1. SnGeTe2(010) surface (Cm), 6.4 Å film: PBE (remark: doubtful: it includes the strain energy of another functional's geometry) surface energy 0.34 J/m2
2. Li4NF(001) surface (I4_1/a), 9.8 Å film: PBE (remark: doubtful: it includes the strain energy of another functional's geometry) surface energy 0.70 J/m2
3. AlSb, film with its surfaces parallel to the (110) planes, about 8 Å thick, with Bi for the outermost Sb: revPBE work function 4.36 eV
4. Hf2Zr2Se3STe4, 2D form: r2SCAN energy of mixing from HfZrSe2Te2 and HfZrS2Te2 as such sheets -0.220 meV/atom
5. CdZn3SeSTe2 (Cm), neutral Se antisite on the Te site, 32-atom cell: PBE computed widest gap near the Fermi level 0.637 eV, computed gap between filled and empty levels 0.637 eV
6. MgPbZr2S6 (Pm), neutral Pb interstitial, 30-atom cell, from the pure elements: PBE (remark: doubtful: it includes the strain energy of another functional's geometry) formation energy 0.43 eV
7. TaNbW2O8 (Cmm2): r2SCAN density of states within about 0.4 eV of the Fermi level 0.338 states/eV per atom
8. NaAg3C2O6 (P-3m1): r2SCAN (remark: doubtful: the cell and its end members may not have kept one structure) energy of mixing from Na2CO3 and Ag2CO3 in the P63/mmc structure -17.99 meV/atom
9. GeSb2STe3 (R3m): LDA computed gap between filled and empty levels 0.189 eV
10. NaSnN(11-20) surface (P6_3mc), 6.6 Å film: HSE06@PBE computed smallest direct gap 1.375 eV
11. Pd5Pt3 (I4/mmm): PBEsol density 15.81 g/cm³, mean distance to the nearest neighbour 2.747 Å, lattice constant a 5.500 Å, lattice constant c 7.762 Å, mean distance from Pt to its 12 nearest neighbours 2.748 Å, mean distance from Pd to its 12 nearest neighbours 2.748 Å
12. MnBi2Te4 (R-3m), 2D form, 1 layer: SevenNet-0+D3(BJ) (machine-learned potential) formation energy -0.16 eV/atom
13. β-Ge3N4 (P63/m), (0001) surface, 7.8 Å film: PBE+D3(BJ) computed band gap 0.72 eV
14. ThRh3 (Pm-3m), neutral Th-on-Rh antisite, 32-atom cell, Th-rich: r2SCAN (remark: doubtful) formation energy -0.15 eV
15. cubic Li2S(110) surface, 8.1 Å film: PBE surface energy 0.50 J/m2
16. LiZnP, film with its surfaces parallel to the (110) planes, about 14 Å thick: PW91 ionization energy 4.16 eV
17. Ni2GeSi(100) surface (Pmn2_1), 10.2 Å film: optB88-vdW work function 4.65 eV
18. FeCo2(0001) surface (P-3m1), 18.5 Å film: rSCAN density of states within about 0.2 eV of the Fermi level 0.872 states/eV per atom, spin polarisation near the Fermi level -69.35 %, largest spin moment on one atom 2.860 μB
19. CoCu (P4/mmm): PBEsol (remark: doubtful: it includes the strain energy of another functional's geometry) energy of mixing from Cu and Co in the Fm-3m structure 177.1 meV/atom
20. Ba2GeSe2S2 (P2_1/m): MACE-MPA-0 (machine-learned potential) highest zone-centre vibration of the computed cell 343.2 cm⁻¹
21. Al2AsP (P3m1), Cd substituting for Al (site 5 of 6), 1 in 18: PBE computed widest gap near the Fermi level 0.852 eV, computed gap between filled and empty levels 0.000 eV
22. CoCuGe2(100) surface (Pmn2_1), 5.3 Å film: PET-OMat-S (machine-learned potential) surface energy 1.25 J/m2
23. AlGa3N4 (Pm-3m): PBE+D3(BJ) (remark: doubtful: it includes the strain energy of another functional's geometry) energy of mixing from AlN and GaN in the Fm-3m structure 34.65 meV/atom
24. zincblende GaP(110) surface, 11.5 Å film: PBEsol surface energy 0.88 J/m2; vs experimental value: surface energy 1.9 J/m² (zinc-blende, (110) face)
25. zinc-blende SnC (F-43m), (110) surface, 9.0 Å film, hydrogen-capped: HSE06@PBE computed band gap 2.48 eV
26. Ge2SiC(11-20) surface (R3m), 5.3 Å film: PBE+D3(BJ) work function 4.47 eV
27. berndtite (SnS2) (P-3m1), 2D form, 1 layer: r²SCAN+D3(BJ) ionization energy 7.08 eV; vs experimental value: SnS2 (P-3m1): ionisation energy 6.44 eV (single crystal, 300 K, slight surface contamination, possible band bending, XPS)
28. Hf2Zr2CN3 (P-3m1): PBEsol computed band gap 0.00 eV
29. AlB3N4 (Pm), Ge-on-Al substitution, 1 in 4: LDA net spin moment of the cell 1 μB, largest spin moment on one atom 0.402 μB
30. Si4GeSn3 (Cm), As substituting for Ge, 1 in 4: rVV10 density of states within about 0.4 eV of the Fermi level 0.137 states/eV per atom
31. CdAl (R-3m), (10-10) surface, 4.3 Å film: PET-MAD-S 1.6 (machine-learned potential) surface energy 0.69 J/m2
32. L10 AgAu (P4/mmm): MACE-MPA-0 (machine-learned potential) volume 18.0 Å³/atom